Formula  Space group  Case  Theory  Remark  Result
cubic intermetallic Al2Ca  Fd-3m  vacancy-O pair (V_Al–O_i)  DFT-PBEsol  not checked against measurements  formation energy relative to that of O's most stable site (extreme Al-rich limit, where a native defect costs no energy) 1.50 eV; formation energy relative to that of O's most stable site (extreme Ca-rich limit, where a native defect costs no energy) 0.50 eV; formation energy relative to that of O's most stable site (chemical potentials midway between their two extremes) 1.00 eV
the reaction Ni(acac)* + H* → Ni* + Hacac* on Al-terminated NiAl(100)  -  Hacac: acetylacetone (enol), acac: acetylacetonate  RPBE//rev-vdW-DF2  the saddle is only one stage's, and another may be higher; DFT didn't follow the whole path; an earlier saddle may be higher  activation barrier from the separately adsorbed reactants 1.96 eV